Calculated properties

| Compound | Symmetry | Case | Functional | Result |
|---|---|---|---|---|
| C14 Laves phase ScTc₂(101̄0) slab | - | 13.5 Å slab | hybrid DFT (HSE06) | density of states within about 0.2 eV of the Fermi energy 0.620 states/eV per atom |
| hexagonal CaYPd₄In₂ | P6̄m2, No. 187 | substitutional scandium impurity at the calcium site (ScCa), substitution level 1/4 | DFT (r2SCAN) | energy of substitution -0.18 eV |
| monoclinic MnRuIr₄ | P2/m, No. 10 | - | PET-OMat-S (machine-learned potential) | polycrystalline shear modulus in the Voigt-Reuss-Hill approximation 170.1 GPa; modulus of elasticity (Hill average) 407.3 GPa; highest phonon frequency at q = 0 for the cell used in the calculation 244.9 cm-1; excess enthalpy over a mechanical mixture of P2/m MnIr₅ and P2/m MnRu₅ -10.53 meV per atom; Hill-averaged Poisson ratio 0.197; longitudinal acoustic velocity (polycrystalline average) 4.975 km/s |
| tetragonal VPt₃Zn₂(101) slab | P4/mmm, No. 123 | 10.7 Å slab | DFT (LDA) | density of states within about 0.2 eV of the Fermi energy 0.544 states/eV per atom |